AlV5 in C2/m, No. 12 | r2SCAN | electronic density of states near the Fermi level (within about 0.2 eV): 1.206 states/eV per atom | isotropic shear modulus μ (Hill approximation): 48.37 GPa | E_Hill: 132.8 GPa | ν_H: 0.373 | longitudinal sound speed in the polycrystalline material: 6.458 km s⁻¹ | polycrystalline shear wave velocity: 2.906 km s⁻¹
Zr6PtSn in Pm-3 | LDA | electronic density of states near the Fermi level (within about 0.2 eV): 0.981 states/eV per atom
CaPtN in P42/mmc, on the lattice of BaPtN | AM05 | electronic density of states near the Fermi level (within about 0.2 eV): 0.315 states/eV per atom
Cr2HfN2V in Amm2, No. 38, on the lattice of HfVMo2N2 | LDA | electronic density of states near the Fermi level (within about 0.2 eV): 0.886 states/eV per atom | electron spin polarization in an energy window around E_F: 1.72 % | highest spin magnetic moment among all atomic sites: 1.548 μB
V2RhCo in P4/mmm | optB88-vdW | electronic density of states near the Fermi level (within about 0.2 eV): 1.164 states/eV per atom | ⟨v_F⟩: 3.159 10⁵ m/s
YNiAu4 in F-43m, on the lattice of YPdAu4 | r2SCAN | electronic density of states near the Fermi level (within about 0.2 eV): 0.668 states/eV per atom
W3TaB4 in Amm2, +2% biaxial strain in the (100) plane | BEEF-vdW | electronic density of states near the Fermi level (within about 0.2 eV): 0.342 states/eV per atom
Ag3AlLa2Sn4 in P-4m2, No. 115 | HSE06 | electronic density of states near the Fermi level (within about 0.2 eV): 0.179 states/eV per atom
Bi2ClNdO4 in P4/mmm, No. 123 | PBEsol (remark: doubtful: the average over energy may be far from the value at the Fermi level itself, and can even change the other way) | electronic density of states near the Fermi level (within about 0.2 eV): 0.863 states/eV per atom
Pt3ReSi4Y2 in P-4m2, No. 115, +3% biaxial strain in the (001) plane | v2-sregTM | electronic density of states near the Fermi level (within about 0.2 eV): 0.383 states/eV per atom
AgAl4Cu2 in R-3m, No. 166, at 4 GPa | r2SCAN | electronic density of states near the Fermi level (within about 0.2 eV): 0.259 states/eV per atom
Cu2GeMgTe4 in Amm2, No. 38 | HSE06 | electronic density of states near the Fermi level (within about 0.2 eV): 0.172 states/eV per atom